Calculated properties

* Ca8Mg2Zn (C2/m, monoclinic): r2SCAN meta-GGA mean net atomic charge of Ca from Bader analysis 1.10 e, mean net atomic charge of Mg from Bader analysis -2.81 e, mean net atomic charge of Zn from Bader analysis -3.22 e
* La2Pt6Sb (C2/m, monoclinic): r2SCAN meta-GGA mean net atomic charge of La from Bader analysis 1.67 e, mean net atomic charge of Pt from Bader analysis -0.65 e, mean net atomic charge of Sb from Bader analysis 0.57 e
* Ti4VZn (C2/m, monoclinic): r2SCAN meta-GGA mean net atomic charge of Ti from Bader analysis 0.48 e, mean net atomic charge of V from Bader analysis -0.65 e, mean net atomic charge of Zn from Bader analysis -1.26 e
* BiLa4N2Sb2 (C2/m, monoclinic): r2SCAN+rVV10 mean net atomic charge of La from Bader analysis 1.67 e, mean net atomic charge of Bi from Bader analysis -0.76 e, mean net atomic charge of Sb from Bader analysis -1.28 e, mean net atomic charge of N from Bader analysis -1.68 e
* LaPd2Si (Cmcm, orthorhombic): r2SCAN meta-GGA mean net atomic charge of La from Bader analysis 1.59 e, mean net atomic charge of Pd from Bader analysis -0.93 e, mean net atomic charge of Si from Bader analysis 0.27 e
* Ca3Ge4Ru2 (C2/m, monoclinic): r2SCAN meta-GGA mean net atomic charge of Ca from Bader analysis 1.38 e, mean net atomic charge of Ru from Bader analysis -0.79 e, mean net atomic charge of Ge from Bader analysis -0.64 e
* SrPdP (I41md): r2SCAN meta-GGA mean net atomic charge of Sr from Bader analysis 1.43 e, mean net atomic charge of Pd from Bader analysis -0.53 e, mean net atomic charge of P from Bader analysis -0.90 e
* C8H7N3 (P2_1/c, monoclinic): r2SCAN+rVV10 mean net atomic charge of C from Bader analysis 0.24 e, mean net atomic charge of H from Bader analysis 0.14 e, mean net atomic charge of N from Bader analysis -0.96 e
* FeCo6Ni5 (Immm): r2SCAN meta-GGA mean net atomic charge of Fe from Bader analysis 0.35 e, mean net atomic charge of Co from Bader analysis 0.09 e, mean net atomic charge of Ni from Bader analysis -0.18 e
* LiIrSb (P4/nmm): r2SCAN meta-GGA mean net atomic charge of Li from Bader analysis 0.87 e, mean net atomic charge of Ir from Bader analysis -0.95 e, mean net atomic charge of Sb from Bader analysis 0.08 e
* KC2N3 (P21/c): r2SCAN meta-GGA mean net atomic charge of K from Bader analysis 0.88 e, mean net atomic charge of C from Bader analysis 1.66 e, mean net atomic charge of N from Bader analysis -1.40 e
* Br5ClK2Mo (C2, monoclinic): r2SCAN+U+rVV10 mean net atomic charge of K from Bader analysis 0.88 e, mean net atomic charge of Mo from Bader analysis 1.78 e, mean net atomic charge of Br from Bader analysis -0.58 e, mean net atomic charge of Cl from Bader analysis -0.62 e